First-principles data

Crystal, Case, Functional, Remark, Result
low-density non-crystalline InGaZnO₄ (mass density 5.24 g/cm³), "O atom (bonded to 1 In, 1 Ga and 1 Zn at 1.89 to 2.00 Å), undefected host, quenched structure no. 8", HSE06 on r2SCAN geometries, such values missed their lab check; a learned potential made the glass, oxygen-17 quadrupolar coupling C_Q 5.44 MHz
amorphous In-Ga-Zn-O (In:Ga:Zn = 3:1:2), "O atom (bonded to 2 In and 2 Zn; 3.70 Å from the defect) at an O vacancy holding one H (charge -1; as H on metal; the missing O was bonded to 4 In; nearest metals In at 1.9 Å, In at 2.0 Å, In at 2.3 Å, In at 2.3 Å and Ga at 3.5 Å)", HSE06 on r2SCAN geometries, "such values missed their lab check; a learned potential made the glass; metals trap two of the electrons, and in HSE06 such forms are almost never as stable as charge +1", oxygen-17 quadrupolar coupling C_Q 2.23 MHz
amorphous form of Ga₂O₃, "O atom (bonded to 3 Ga; 3.78 Å from the defect) at an O vacancy holding one H (charge +1; as H on metal; the missing O was bonded to 3 Ga; nearest metals Ga at 1.8 Å, Ga at 2.0 Å, Ga at 2.9 Å, Ga at 3.0 Å and Ga at 3.4 Å)", LAK on r2SCAN geometries, such values missed their lab check; a learned potential made the glass, oxygen-17 quadrupolar coupling C_Q 4.09 MHz
amorphous In-Ga-Zn-O (In:Ga:Zn = 1:4:1), "O atom (bonded to 2 Ga and 2 Zn at 1.81 to 2.14 Å), undefected host, quenched structure no. 1", r2SCAN with semicore states, such values missed their lab check; a learned potential made the glass, oxygen-17 quadrupolar coupling C_Q 2.18 MHz
amorphous In-Ga-Zn-O (In:Ga:Zn = 1:1:4), "O atom (bonded to 1 In, 1 Ga and 1 Zn; 3.27 Å from the defect) at interstitial H (charge +1; as a hydroxyl; nearest metals Zn at 2.3 Å, Ga at 2.4 Å, Ga at 2.7 Å, Zn at 2.8 Å and Zn at 3.2 Å)", HSE06 on r2SCAN geometries, such values missed their lab check; a learned potential made the glass; includes a lasting rearrangement of the glass, oxygen-17 quadrupolar coupling C_Q 5.84 MHz
amorphous In-Ga-Zn oxide (In:Ga:Zn = 2:1:1), "O atom (of a hydroxyl; neighbours Zn at 2.03 Å (which has 4 O), In at 2.21 Å (5 O), In at 2.38 Å (7 O); H at 0.969 Å; 0.97 Å from the defect) at an O vacancy holding two H (charge +2; as one H on metal and a hydroxyl; the missing O was bonded to 3 In and 1 Zn; nearest metals Zn at 1.8 Å, In at 2.1 Å, In at 2.4 Å, In at 2.4 Å and Ga at 3.8 Å)", HSE06 on r2SCAN geometries, such values missed their lab check; a learned potential made the glass, oxygen-17 quadrupolar coupling C_Q -6.65 MHz; asymmetry parameter η of the electric field gradient tensor 0.43
amorphous ternary oxide containing indium and zinc in a mole ratio of 1 to 3, "O atom (bonded to 2 In and 2 Zn at 1.95 to 2.22 Å), undefected host, quenched structure no. 4", HSE06 on r2SCAN geometries, "such values missed their lab check; a learned potential made the glass; the sign means little, as η is near 1", oxygen-17 quadrupolar coupling C_Q -1.84 MHz